rock salt titanium(III) nitride (#225) was studied in r2SCAN meta-GGA, where its near-Fermi-level density of states (DOS, window half-width ≈ 0.4 eV) equals 0.404 states/eV per atom. Within MACE-MPA-0 (machine-learned potential), Al3RuTa2 (#194) is found to have a volume per atom of 15.5 Å^3/atom. Within DFT (PBEsol), the AgRh2Zr2 (100) surface (#127) (11.2 Å thin film) is found to have a specific surface energy of 2.03 J m-2. the AgCu2 (110) surface (#139) (9.6 Å thin film) was studied in mBEEF, where its work function φ equals 4.33 eV. Within r2SCAN+D3(BJ), the Al2C2NbZr3 (11-20) surface (#156) (4.8 Å thin film) is found to have a near-Fermi-level density of states (DOS, window half-width ≈ 0.2 eV) of 0.650 states/eV per atom. Cl_N in N2SiSnTi4 (#187) (1/8 substitution) was studied in HSE06 hybrid DFT, where its substitution energy equals 4.46 eV. Within r2SCAN meta-GGA, the Cu2NiRh (11-20) surface (#166) (7.7 Å thin film) is found to have a net magnetization of 0.23 Bohr magnetons per atom. Co6Fe6NiPt (#38) was studied in r2SCAN meta-GGA, where its net magnetization equals 2.07 Bohr magnetons per atom.